Simulation summary

Crystal & Case & Functional & Remark & log10 of the forward rate constant from the adsorbed state (s⁻¹) at 250 °C \\
\hline
amorphous HfO2 with 6.7 OH per nm² & reaction [C6H6N]* + GaMe3 → Me* + [C6H6N]GaMe2 (GaMe3 = trimethylgallium) at a full inhibitor layer of aniline (bound by aniline + OH* → C6H6N* + H2O; 4.2 per nm²), less one molecule per cell,, 1.19 nm² cell, gas at 10 Pa & transition-state theory on optB88-vdW//r²SCAN+rVV10 & not checked against measurements; from a constrained structure, not a true saddle; one patch of a glass that a learned potential made; the products lie above the transition state; with estimated vibrations & -2.4 \\